First-principles data

At the HSE06 level, LiEu4(CN2)3I3 (P63/mmc) shows a calculated least direct gap of 2.23 eV.

At the HSE06 level, C15H21N2P (P-1) shows a calculated least direct gap of 4.38 eV and a calculated band gap with spin-orbit coupling of 4.36 eV.

At the HSE06 level, KCdMnCl5 (C2/c) shows a calculated least direct gap of 4.59 eV.

At the HSE06 level, Li2CaHgCl6 (R3) shows a calculated least direct gap of 4.24 eV, a calculated band gap with spin-orbit coupling of 4.14 eV and a calculated least direct gap with spin-orbit coupling of 4.21 eV.